PBEsol on rescaled r2SCAN geometries run on copper (#225), substitutional F-S pair (both on Cu sites), 108-site cell, d_pair = 3.74 Å, site-to-site distance 4.37 Å, 2 host neighbors in common (remark: the same calculation in r2SCAN missed its lab check on indium's pairs in Cu and Ag) finished: E_bind (> 0 attractive, < 0 repulsive) = -0.008 eV
RPBE on r2SCAN+rVV10 geometries run on single In atom on freestanding 1H-MoS₂ monolayer with two adjacent S vacancies in the top S layer (remark: the same calculation in r2SCAN+rVV10 missed its lab check) finished: Eb at the lowest-energy site, relative to the free atom (positive = bound) = 1.84 eV, ETS − E_free atom for penetration through the sheet = 3.40 eV, energy at the most stable site relative to an adatom on the pristine sheet = -1.16 eV, energy at the top of the pass-through path measured from the adatom state on the pristine monolayer = 4.07 eV
r2SCAN+rVV10 run on isolated Rh atom on free-standing monolayer 1H-MoS₂ containing a tilt grain boundary of misorientation angle 21.8° made of 5- and 7-membered rings with S-S homoelemental bonds (remark: this method missed its lab check) finished: Eb at the lowest-energy site, relative to the free atom (positive = bound) = 6.46 eV, ETS − E_free atom for penetration through the sheet = -4.60 eV, formation energy at the most stable site, referenced to bulk Rh = -0.67 eV, transition-state energy for passing through the sheet, relative to bulk Rh = 1.19 eV, energy at the most stable site relative to an adatom on the pristine sheet = -3.48 eV, energy at the top of the pass-through path measured from the adatom state on the pristine monolayer = -1.61 eV
RPBE on rescaled r2SCAN geometries run on aluminium (#225), B_i-O_i defect pair, supercell: 108 sites, separation: 2.62 Å, shared host neighbors: none, Al neighbors: 4 for B, 4 for O (remark: not checked against measurements; takes r2SCAN's k-mesh correction, which is too large for this functional) finished: E_bind (> 0 attractive, < 0 repulsive) = -0.501 eV
HSE06+rVV10 on r2SCAN+rVV10 geometries run on one Zn atom on free-standing monolayer 1H-MoS2 with a 21.8° tilt boundary of pentagons and heptagons, with S-S bonds (remark: the same calculation in r2SCAN+rVV10 missed its lab check) finished: Eb at the lowest-energy site, relative to the free atom (positive = bound) = 1.06 eV, energy at the most stable site relative to an adatom on the pristine sheet = -0.85 eV
HSE06+rVV10 on r2SCAN+rVV10 geometries run on GaS monolayer, free-standing, with one top-side S point vacancy and one Sb atom (remark: the same calculation in r2SCAN+rVV10 missed its lab check; may not be converged) finished: Eb at the lowest-energy site, relative to the free atom (positive = bound) = 2.96 eV, ETS − E_free atom for penetration through the sheet = 1.02 eV, energy at the most stable site relative to an adatom on the pristine sheet = -2.74 eV, energy at the top of the pass-through path measured from the adatom state on the pristine monolayer = 1.24 eV
rev-vdW-DF2 on r2SCAN+rVV10 geometries run on one Sc atom on a free-standing trigonal-prismatic (1H) WS₂ monolayer lacking one S atom in the upper face and the S atom directly beneath it (remark: the same calculation in r2SCAN+rVV10 missed its lab check) finished: Eb at the lowest-energy site, relative to the free atom (positive = bound) = 4.28 eV, ETS − E_free atom for penetration through the sheet = 0.82 eV, energy at the most stable site relative to an adatom on the pristine sheet = -2.46 eV, energy at the top of the pass-through path measured from the adatom state on the pristine monolayer = 2.63 eV
HSE06+rVV10 on r2SCAN+rVV10 geometries run on single Li adatom on suspended monolayer 1H (trigonal prismatic) MoS₂ with one Mo site occupied by Re (remark: the same calculation in r2SCAN+rVV10 missed its lab check) finished: Eb at the lowest-energy site, relative to the free atom (positive = bound) = 2.21 eV, ETS − E_free atom for penetration through the sheet = 0.78 eV, energy at the most stable site relative to an adatom on the pristine sheet = -0.28 eV, energy at the top of the pass-through path measured from the adatom state on the pristine monolayer = 2.71 eV
RPBE on r2SCAN+rVV10 geometries run on one Ru atom on free-standing monolayer 1H-MoS2 with two S vacancies, one in each face and as close as they can be, at 6% biaxial tension (remark: the same calculation in r2SCAN+rVV10 missed its lab check) finished: Eb at the lowest-energy site, relative to the free atom (positive = bound) = 5.70 eV, ETS − E_free atom for penetration through the sheet = -4.94 eV, energy at the most stable site relative to an adatom on the pristine sheet = -3.12 eV, energy at the top of the pass-through path measured from the adatom state on the pristine monolayer = -2.36 eV
r2SCAN+rVV10 run on one W atom on free-standing monolayer 1H-WS2 with a vacancy of one W and three of its S neighbours (cut from the upper face) (remark: this method missed its lab check) finished: Eb at the lowest-energy site, relative to the free atom (positive = bound) = 9.37 eV, formation energy at the most stable site, referenced to bulk W = -1.01 eV, energy at the most stable site relative to an adatom on the pristine sheet = -7.94 eV
HSE06+rVV10 on r2SCAN+rVV10 geometries run on one Fe atom on free-standing pristine monolayer 1T-ZrS2 (remark: the same calculation in r2SCAN+rVV10 missed its lab check) finished: Eb at the lowest-energy site, relative to the free atom (positive = bound) = 3.05 eV, ETS − E_free atom for penetration through the sheet = -0.32 eV
r2SCAN+rVV10 run on single Pt adatom on suspended monolayer 1H (trigonal prismatic) MoS₂ with one Mo site occupied by Nb (remark: this method missed its lab check) finished: Eb at the lowest-energy site, relative to the free atom (positive = bound) = 3.52 eV, ETS − E_free atom for penetration through the sheet = 0.40 eV, formation energy at the most stable site, referenced to bulk Pt = 2.59 eV, transition-state energy for passing through the sheet, relative to bulk Pt = 6.51 eV, energy at the most stable site relative to an adatom on the pristine sheet = -0.41 eV, energy at the top of the pass-through path measured from the adatom state on the pristine monolayer = 3.51 eV
r2SCAN+rVV10 run on Hf/1T-HfS₂ monolayer with one upper-face S monovacancy (one Hf atom, no substrate) (remark: this method missed its lab check; a site away from the opening is lower) finished: Eb at the lowest-energy site, relative to the free atom (positive = bound) = 5.39 eV, formation energy at the most stable site, referenced to bulk Hf = 1.29 eV, energy at the most stable site relative to an adatom on the pristine sheet = -0.62 eV
RPBE on r2SCAN+rVV10 geometries run on Li single atom on defective free-standing 1H-WSe₂ monolayer with a seven-atom vacancy (1 W + its 6 Se neighbours) (remark: the same calculation in r2SCAN+rVV10 missed its lab check; the empty opening is metastable) finished: Eb at the lowest-energy site, relative to the free atom (positive = bound) = 3.07 eV, ETS − E_free atom for penetration through the sheet = -2.97 eV, energy at the most stable site relative to an adatom on the pristine sheet = -2.39 eV, energy at the top of the pass-through path measured from the adatom state on the pristine monolayer = -2.29 eV
rev-vdW-DF2 on r2SCAN+rVV10 geometries run on one Co atom on free-standing graphene with a single C vacancy whose 3 rim atoms are replaced by N (remark: the same calculation in r2SCAN+rVV10 missed its lab check) finished: Eb at the lowest-energy site, relative to the free atom (positive = bound) = 4.93 eV, ETS − E_free atom for penetration through the sheet = -3.39 eV, energy at the most stable site relative to an adatom on the pristine sheet = -4.15 eV, energy at the top of the pass-through path measured from the adatom state on the pristine monolayer = -2.61 eV
r2SCAN+rVV10 run on 1T-ZrS₂ monolayer, free-standing, with adjacent upper-face and lower-face S vacancies at minimum separation and one Cr atom (remark: this method missed its lab check; the empty opening is metastable) finished: Eb at the lowest-energy site, relative to the free atom (positive = bound) = 2.75 eV, ETS − E_free atom for penetration through the sheet = -1.27 eV, formation energy at the most stable site, referenced to bulk Cr = 1.00 eV, transition-state energy for passing through the sheet, relative to bulk Cr = 2.48 eV, energy at the most stable site relative to an adatom on the pristine sheet = 0.02 eV, energy at the top of the pass-through path measured from the adatom state on the pristine monolayer = 1.50 eV
RPBE on r2SCAN+rVV10 geometries run on one Re atom on free-standing graphene with a 21.8° tilt boundary of pentagons and heptagons (remark: the same calculation in r2SCAN+rVV10 missed its lab check; a second code binds it more weakly) finished: Eb at the lowest-energy site, relative to the free atom (positive = bound) = -0.11 eV, ETS − E_free atom for penetration through the sheet = 2.56 eV
rev-vdW-DF2 on r2SCAN+rVV10 geometries run on single Ru atom on freestanding 1H-WS₂ monolayer with two adjacent S vacancies in the top S layer (remark: the same calculation in r2SCAN+rVV10 missed its lab check) finished: Eb at the lowest-energy site, relative to the free atom (positive = bound) = 5.29 eV, ETS − E_free atom for penetration through the sheet = -2.03 eV, energy at the most stable site relative to an adatom on the pristine sheet = -2.41 eV, energy at the top of the pass-through path measured from the adatom state on the pristine monolayer = 0.84 eV
RPBE on r2SCAN+rVV10 geometries run on K single atom on pristine 2D hexagonal bilayer SiO₂, free-standing (remark: the same calculation in r2SCAN+rVV10 missed its lab check) finished: Eb at the lowest-energy site, relative to the free atom (positive = bound) = 0.08 eV, ETS − E_free atom for penetration through the sheet = 1.51 eV
rev-vdW-DF2 on r2SCAN+rVV10 geometries run on K/1T-HfS₂ monolayer with one upper-face S monovacancy (one K atom, no substrate) (remark: the same calculation in r2SCAN+rVV10 missed its lab check; a site away from the opening is lower) finished: Eb at the lowest-energy site, relative to the free atom (positive = bound) = 2.32 eV, energy at the most stable site relative to an adatom on the pristine sheet = 0.33 eV
HSE06-D3(BJ) on r2SCAN+rVV10 geometries run on one C atom on free-standing monolayer h-BN with a divacancy (remark: barely checked against measurements) finished: binding energy Eb at the lowest-energy site (with respect to the isolated atom, positive for binding) = 9.59 eV
HSE06+rVV10 on r2SCAN+rVV10 geometries run on one Sb atom on free-standing monolayer InSe with one Se vacancy in the upper face (remark: the same calculation in r2SCAN+rVV10 missed its lab check; may not be converged) finished: Eb at the lowest-energy site, relative to the free atom (positive = bound) = 3.19 eV, ETS − E_free atom for penetration through the sheet = 0.07 eV, energy at the most stable site relative to an adatom on the pristine sheet = -2.90 eV, energy at the top of the pass-through path measured from the adatom state on the pristine monolayer = 0.36 eV
RPBE on r2SCAN+rVV10 geometries run on Re single atom on defective free-standing 1H-MoS₂ monolayer with a four-atom vacancy (1 Mo + 3 neighbouring S) cut from the upper side (remark: the same calculation in r2SCAN+rVV10 missed its lab check; a second code binds it more weakly) finished: Eb at the lowest-energy site, relative to the free atom (positive = bound) = 7.51 eV
r2SCAN+rVV10 run on isolated platinum atom on a free-standing hexagonal BN monolayer with a quadruple vacancy, formed by removing one B atom and the three atoms bonded to it (remark: this method missed its lab check) finished: Eb at the lowest-energy site, relative to the free atom (positive = bound) = 6.31 eV, formation energy at the most stable site, referenced to bulk Pt = -0.20 eV, energy at the most stable site relative to an adatom on the pristine sheet = -4.61 eV
RPBE on r2SCAN+rVV10 geometries run on Au on free-standing pristine graphene under +6% biaxial strain (tensile) (remark: the same calculation in r2SCAN+rVV10 missed its lab check) finished: Eb at the lowest-energy site, relative to the free atom (positive = bound) = -0.10 eV, ETS − E_free atom for penetration through the sheet = 8.61 eV
r2SCAN+rVV10 run on one In atom on a free-standing trigonal-prismatic (1H) MoSe₂ monolayer lacking one Se atom in the upper face and the Se atom directly beneath it (remark: this method missed its lab check) finished: Eb at the lowest-energy site, relative to the free atom (positive = bound) = 2.46 eV, formation energy at the most stable site, referenced to bulk In = 0.18 eV, energy at the most stable site relative to an adatom on the pristine sheet = -1.26 eV
HSE06+rVV10 on r2SCAN+rVV10 geometries run on W adatom on free-standing 1L 1H-MoSe₂ with one top-face Se atom exchanged for O (remark: the same calculation in r2SCAN+rVV10 missed its lab check; a lower state that displaces an atom of the sheet isn't counted) finished: Eb at the lowest-energy site, relative to the free atom (positive = bound) = 4.35 eV, energy at the most stable site relative to an adatom on the pristine sheet = -2.78 eV
rev-vdW-DF2 on r2SCAN+rVV10 geometries run on one W atom on free-standing monolayer 1H-MoS₂ with one S vacancy in the top face, under 4% biaxial tensile strain (remark: the same calculation in r2SCAN+rVV10 missed its lab check) finished: Eb at the lowest-energy site, relative to the free atom (positive = bound) = 6.19 eV, ETS − E_free atom for penetration through the sheet = -4.07 eV, energy at the most stable site relative to an adatom on the pristine sheet = -0.84 eV, energy at the top of the pass-through path measured from the adatom state on the pristine monolayer = 1.28 eV
rev-vdW-DF2 on r2SCAN+rVV10 geometries run on one Ir atom on free-standing monolayer 1H-MoS2 with two neighbouring empty S columns (remark: the same calculation in r2SCAN+rVV10 missed its lab check) finished: Eb at the lowest-energy site, relative to the free atom (positive = bound) = 5.97 eV, ETS − E_free atom for penetration through the sheet = -5.27 eV, energy at the most stable site relative to an adatom on the pristine sheet = -2.52 eV, energy at the top of the pass-through path measured from the adatom state on the pristine monolayer = -1.81 eV
rev-vdW-DF2 on r2SCAN+rVV10 geometries run on Ni/1T-HfS₂ monolayer with one upper-face S monovacancy (one Ni atom, no substrate) (remark: the same calculation in r2SCAN+rVV10 missed its lab check) finished: Eb at the lowest-energy site, relative to the free atom (positive = bound) = 4.72 eV, ETS − E_free atom for penetration through the sheet = -3.17 eV, energy at the most stable site relative to an adatom on the pristine sheet = -0.28 eV, energy at the top of the pass-through path measured from the adatom state on the pristine monolayer = 1.27 eV
HSE06+rVV10 on r2SCAN+rVV10 geometries run on single Zr atom on free-standing ML 1H-MoS₂ with a pair of nearest-neighbour vacant S columns (remark: the same calculation in r2SCAN+rVV10 missed its lab check; a lower state that displaces an atom of the sheet isn't counted) finished: Eb at the lowest-energy site, relative to the free atom (positive = bound) = 7.41 eV, energy at the most stable site relative to an adatom on the pristine sheet = -4.28 eV
HSE06+rVV10 on r2SCAN+rVV10 geometries run on one K atom on free-standing monolayer 1H-WSe2 with two neighbouring empty Se columns (remark: the same calculation in r2SCAN+rVV10 missed its lab check) finished: Eb at the lowest-energy site, relative to the free atom (positive = bound) = 2.79 eV, ETS − E_free atom for penetration through the sheet = -0.87 eV, energy at the most stable site relative to an adatom on the pristine sheet = -1.64 eV, energy at the top of the pass-through path measured from the adatom state on the pristine monolayer = 0.27 eV